First-principles data

Compound  Case  Functional  Remark  EB(Ni 2p3/2) − EB(substrate Ni 2p3/2) [eV]
pristine (010) facet of Pnma NiSi (smallest lattice constant b)  surface Ni atom (bonded to 4 Si, and to Cl of the adsorbate; 0.2 Å above the adsorbate-free surface's top heavy atom; one of 2 alike) beside reacted MoOCl4 (split into Cl3MoO (on Ni and Si) and Cl (on Si)), coverage 0.89 per nm²  RPBE ΔSCF on r2SCAN+rVV10 geometries  its lab check passed, but had no case like this; the thin slab distorts; the surface is metastable, as it has a lower form; other products may be lower  -0.88